V_O + NH complex near the a-SiO2/a-InGaZnO4 interface, a-SiO2 side of interface 1, d = 0.3 Å by hybrid DFT (HSE06) (remark: one site in one model; the passivant doesn't stay bonded at the defect; includes a wider rearrangement of the stack; this method missed its lab check) => Fermi level above the amorphous InGaZnO4 VBM at which charge states +3 and +2 have equal formation energy 1.28 eV, Fermi level above the amorphous InGaZnO4 VBM at which charge states +2 and 0 have equal formation energy 1.76 eV
near-interface N_O plus H in an a-Al2O3/a-InGaZnO4 stack, a-InGaZnO4 side of interface 1, d = 0.2 Å by TASK (remark: one site in one model; a metastable level in HSE06; the glass itself may hold the carrier; the passivant doesn't stay bonded at the defect; includes a wider rearrangement of the stack; its depth differs with its charge; the same calculation in HSE06 missed its lab check) => Fermi level above the amorphous InGaZnO4 VBM at which charge states +4 and +3 have equal formation energy 1.66 eV
V_Ga decorated with H near the a-HfO2/a-InGaZnO4 interface, a-InGaZnO4 side of interface 1, d = 1.0 Å by hybrid DFT (HSE06) (remark: one site in one model; the glass itself may hold the carrier; includes a wider rearrangement of the stack; an unsure charge correction; its depth differs with its charge; this method missed its lab check) => Fermi level above the amorphous InGaZnO4 VBM at which charge states +1 and 0 have equal formation energy 1.90 eV